| formula | space group | case | functional | remark | density of electronic states g(E) within roughly 0.4 eV on either side of the Fermi level [states/eV per atom] |
|---|---|---|---|---|---|
| HfZrRuN3 | P21/m | on the lattice of HfZrNbN3 | DFT (LDA) | doubtful | 0.376 |
| Pt2AlO4 | Fd-3m, no. 227 | in the Ni2AlO4 lattice | DFT-r2SCAN | - | 0.756 |